a free-standing (001) film of 6 cation layers cut from polar orthorhombic (Pca21) HfO2 (polar axis c, with 2 HF taken up on each face per 26 Å² cell, faces named by its polarization as cut) was studied in r2SCAN+rVV10 (remark: not checked against measurements; the film left that phase as it relaxed, and what it became depends on the search; sensitive to the arrangement of H), where its vacuum level at the polarization's positive face minus that at its negative face equals 0.00 eV.

gaseous Rh(NH2)4F2 was studied in ωB97M-V//ωB97X-D3(BJ) (remark: spin-contaminated), where its energy of the quartet relative to the doublet equals 38.6 kJ/mol.

Within transition-state theory with Eckart tunneling on PBE0-D3(BJ)//ωB97X-D3(BJ), the gas-phase protolysis Al(CH3)2Cl + CH3C(O)OH → Al(CH3C(O)O)(CH3)Cl + CH4 (remark: the same calculation in ωB97M-V missed its lab check on rates; in ωB97M-V at 300 °C it's limited by collisions, so only an upper bound; overstated, as the saddle lies below the reactants) is found to have a log10 of the rate constant in cm³ molecule⁻¹ s⁻¹ (100 °C, high-pressure limit) of -9.4, a log10 of the rate constant in cm³ molecule⁻¹ s⁻¹ (200 °C, high-pressure limit) of -9.4, a log10 of the rate constant in cm³ molecule⁻¹ s⁻¹ (300 °C, high-pressure limit) of -9.4 and a log10 of the rate constant in cm³ molecule⁻¹ s⁻¹ (400 °C, high-pressure limit) of -9.4.

silicon carbide (SiC) in P6₃mc, No. 186 (WZ, (10-10)[-12-10] shear loading, other σij = 0) was studied in HSE06 on r2SCAN geometries (remark: on a coarse k-mesh that may miss the band edges), where its band gap (at r2SCAN's highest stress) equals 0.00 eV.

Within DFT-HSE06, V_Al-C_Al in α-alumina in R-3c, No. 167 (charge +3, spin 5/2, about C1 symmetry, nucleus: O with 3 Al at 1.86 to 1.94 Å, 8.9 Å from the atom with the most spin, mean of 2 alike) is found to have a net p spin on the atom (in its PAW sphere) of 0.635 electrons.

the first TS in the Si-O bond-breaking reaction of OH⁻(aq) with the SiO₂ model cluster Si(OSiH₃)F₂-OSiH₃ (2 further explicit waters, etchant at 1 mol/L, associative path; at this point: Si-O forms and H transfer) was studied in ωB97M-V/SMD//B3LYP-D4, where its Si-O Wiberg bond order (bond to the leaving group) equals 0.76, its intrinsic atomic orbital charge on the central Si equals 2.03 e, its intrinsic atomic orbital charge on the leaving O equals -1.01 e and its Si-O Wiberg bond order (forming bond) equals 0.14.

The etch step (*N)SiF3 + Cl2(g) → *NCl + SiClF3(g) (Cl2 breaking the last Si-N back bond; once the site has reacted with 2 HF; the site also has a dative bond) on (0001)-oriented β-Si₃N₄ covered by NH₂ and NH species at respective areal densities of 6.0 and 6.0 per nm² (1.50 nm² slab model) was studied in rev-vdW-DF2//r2SCAN+rVV10 (remark: r2SCAN+rVV10 missed its lab check on barriers; a higher saddle may lie on the way; a lower path may exist; other bonds change too; the reference surface relaxed to a lower form), where its activation barrier (from the adsorbed state) equals 1.07 eV, its transition-state energy (relative to the separated reactants) equals 0.70 eV and its overall barrier (largest rise from any state to a later one, desorption included) equals 1.07 eV.

Within DFT-HSE06, V_Ge-N_Ge in germanium (Ge) (ground-state configuration in each charge state) is found to have a lowest principal value of the elastic dipole (positive if it expands the crystal) (charge -2, Fermi level at the valence band top) of -25.3 eV, a middle principal value of the elastic dipole (positive if it expands the crystal) (charge -2, Fermi level at the valence band top) of -16.7 eV and a highest principal value of the elastic dipole (positive if it expands the crystal) (charge -2, Fermi level at the valence band top) of -4.3 eV.

Within r2SCAN+rVV10, w-ZnO:Be with Be at 8.33% of cation sites ((0001) growth plane, -3% biaxial strain, disorder represented by a single quasi-random Zn₄₄Be₄O₄₈ supercell) is found to have a mean Bader charge of Zn of 1.28 e and a mean Bader charge of O of -1.32 e.

Au on In's site in ZnInGaO4 in R3m (ordered model, charge +2, no free-carrier scattering, averaged over directions) was studied in r2SCAN + T-matrix and Boltzmann transport (remark: this method missed its lab check on dopants that give free carriers; the defect's scattering is probably a little low; the change in the bonds probably reaches beyond the atoms calculated; the real, disordered material conducts heat much less well), where its threshold defect concentration (lowering the lattice thermal conductivity at 300 K by 50%) equals 9.4e+20 cm⁻³.

the reaction CH3OH* → CH3* + OH* on Rh(111) precovered with 1.3 acac per nm² (1.57 nm² cell, acac: acetylacetonate) was studied in optB88-vdW//rev-vdW-DF2 (remark: the same calculation in rev-vdW-DF2 missed its lab check on clean surfaces' barriers; the clean surface's cell may differ in width), where its energy of the transition state less that on the clean surface, both relative to the gas equals -0.09 eV.

Within PBE0-D3(BJ)/SMD//B3LYP-D4 with no outer waters, the aqueous conversion of [Sn(C3H3O4)(H2O)3]⁺ (distorted seesaw, singlet, ligand bound by 1 carboxyl O, protonated at carboxyl O) to [Sn(C3H3O4)(H2O)2]⁺ (seesaw, singlet, ligand bound by 2 carboxyl O, protonated at carboxyl O) (balanced by liquid water; ligand, in any protonation state: malonate) (remark: not checked against measurements) is found to have a standard Gibbs energy change at 25 °C of 8.2 kJ/mol.